Task: estimate the r2SCAN+rVV10 result for MgZn<sub>2</sub>Se<sub>3</sub> in No. 44.
Answer: density 4.60 g/cm³, energy above competing phases 20 meV/atom and cohesive energy 3.24 eV/atom

Task: estimate the vdW-DF3-opt2 result for Mg<sub>2</sub>Al<sub>2</sub>Se<sub>4</sub>S in No. 164.
Answer: density 3.69 g/cm³ and energy above competing phases 34 meV/atom

Q: What does r2SCAN+U give for ilmenite NiTiO<sub>3</sub>?
A: The density is 5.07 g/cm³ and the energy above competing phases is -7 meV/atom.
Measurements on it find a density of 5.097 g/cm³.

Task: estimate the r²SCAN result for trigonal Se.
Answer: density 4.48 g/cm³, energy above competing phases 0 meV/atom and cohesive energy 2.53 eV/atom
As measured, it has a density of 4.8 g/cm³ (hexagonal-rhombohedral, gray) and a cohesive energy of 227.1 kJ/mol (enthalpy of atomisation).

Q: What does r²SCAN give for NaBa<sub>4</sub>Cd<sub>3</sub> in No. 47?
A: The density is 4.69 g/cm³, the energy above competing phases is 23 meV/atom, the cohesive energy is 1.81 eV/atom and the states at Fermi level is 0.89 per eV per atom.

Task: estimate the r²SCAN result for CoPbGe in F-43m.
Answer: density 10.01 g/cm³, energy above competing phases 413 meV/atom, cohesive energy 3.46 eV/atom and states at Fermi level 0.60 per eV per atom

Q: What does r²SCAN give for SrZrSe<sub>3</sub> in No. 62?
A: The density is 5.26 g/cm³, the energy above competing phases is 12 meV/atom and the cohesive energy is 4.90 eV/atom.

Task: estimate the r2SCAN+rVV10 result for CoPd<sub>3</sub>Bi<sub>8</sub> in No. 10.
Answer: density 11.22 g/cm³, energy above competing phases 61 meV/atom, cohesive energy 3.33 eV/atom and states at Fermi level 0.45 per eV per atom

Task: estimate the r²SCAN result for B20 NiSi in No. 198.
Answer: density 6.49 g/cm³, energy above competing phases 108 meV/atom, cohesive energy 5.01 eV/atom and states at Fermi level 0.31 per eV per atom
Measurements on NiSi (orthorhombic, Pnma) find a density of 5.92 g/cm³ (theoretical density).

Q: What does r²SCAN give for MnSn<sub>2</sub> in No. 140?
A: The density is 7.65 g/cm³, the energy above competing phases is 48 meV/atom, the cohesive energy is 3.21 eV/atom and the states at Fermi level is 0.36 per eV per atom.

Q: What does r2SCAN+rVV10 give for Zr<sub>3</sub>ZnO in No. 63?
A: The density is 7.02 g/cm³, the energy above competing phases is -12 meV/atom, the cohesive energy is 5.86 eV/atom and the states at Fermi level is 0.63 per eV per atom.

Task: estimate the r²SCAN result for Ru<sub>5</sub>Ir<sub>4</sub> in No. 139.
Answer: density 17.01 g/cm³, energy above competing phases 43 meV/atom, cohesive energy 6.67 eV/atom and states at Fermi level 0.87 per eV per atom

Q: What does r2SCAN+rVV10 give for Ba2Zr7O16 in R-3?
A: The density is 5.93 g/cm³, the energy above competing phases is 36 meV/atom and the cohesive energy is 7.39 eV/atom.

Task: estimate the r²SCAN result for RbGa<sub>7</sub> in No. 166.
Answer: density 5.30 g/cm³, energy above competing phases -37 meV/atom, cohesive energy 2.73 eV/atom and states at Fermi level 0.20 per eV per atom

Task: estimate the r2SCAN+rVV10 result for In6S7 in P21/m.
Answer: density 5.09 g/cm³, energy above competing phases 13 meV/atom and cohesive energy 3.60 eV/atom

Q: What does HSE06+D3 give for Ga<sub>2</sub>Se<sub>3</sub> in No. 164?
A: The density is 5.93 g/cm³ and the energy above competing phases is 149 meV/atom.

Task: estimate the r2SCAN+rVV10 result for CsCd<sub>4</sub>P<sub>3</sub> in No. 123.
Answer: density 5.47 g/cm³, energy above competing phases 4 meV/atom and cohesive energy 2.38 eV/atom

Task: estimate the r²SCAN result for Lu<sub>3</sub>Pd<sub>4</sub> in No. 148.
Answer: density 11.69 g/cm³, energy above competing phases -7 meV/atom, cohesive energy 5.17 eV/atom and states at Fermi level 0.36 per eV per atom

Q: What does vdW-DF-cx give for SnP<sub>2</sub>S<sub>6</sub> in No. 146?
A: The density is 3.10 g/cm³ and the energy above competing phases is -20 meV/atom.

Task: estimate the r2SCAN+U result for Cu<sub>2</sub>Ta<sub>2</sub>O<sub>7</sub> in No. 15.
Answer: density 6.69 g/cm³ and energy above competing phases 107 meV/atom

Q: What does r²SCAN give for Sr<sub>2</sub>Cu<sub>15</sub>Zn<sub>2</sub> in No. 166?
A: The density is 7.68 g/cm³, the energy above competing phases is 28 meV/atom, the cohesive energy is 3.46 eV/atom and the states at Fermi level is 0.33 per eV per atom.

Task: estimate the r²SCAN result for Cd<sub>2</sub>ZnSe<sub>2</sub>S in No. 36.
Answer: density 5.23 g/cm³, energy above competing phases 24 meV/atom and cohesive energy 2.75 eV/atom

Task: estimate the r²SCAN result for BaCaAg in No. 14.
Answer: density 4.14 g/cm³, energy above competing phases 32 meV/atom, cohesive energy 2.51 eV/atom and states at Fermi level 0.95 per eV per atom

Q: What does r2SCAN+rVV10 give for BaSCl in Immm?
A: The density is 3.55 g/cm³, the energy above competing phases is 36 meV/atom and the cohesive energy is 4.53 eV/atom.